Meep, on r2SCAN run on PaCu4Al2 (space group I4/mmm, no. 139) finished: wire-grid polarizer extinction ratio at 248 nm = 28.2 dB, wire-grid transmission for the passed polarisation at 248 nm = 52 %